First-principles data

Crystal, Case, Functional, Remark, Result
α-cristobalite SiO2(101) with 4.9 single silanols per nm², "band of the bend of OH bonded to Si (mixed with the Si-O stretch of OH bonded to Si; motion of the slab's own bonds; 2 modes per cell) at the reacting site before the step O-H* + HfCl4 → O-HfCl3* + HCl, 1.6 nm² cell", r²SCAN+rVV10, -, share of the named motion in the band 59 %
baddeleyite-type HfO2, "scandium on the hafnium site next to yttrium on the hafnium site (Sc_{Hf}–Y_{Hf}), lowest formation energy configuration for each q", HSE06 hybrid DFT, the pair may not be bound; not checked against measurements, "lowest principal value of the elastic dipole (positive if it expands the crystal) (charge -2, Fermi level at the valence band top) 5.7 eV; middle principal value of the elastic dipole (positive if it expands the crystal) (charge -2, Fermi level at the valence band top) 8.7 eV; highest principal value of the elastic dipole (positive if it expands the crystal) (charge -2, Fermi level at the valence band top) 17.1 eV"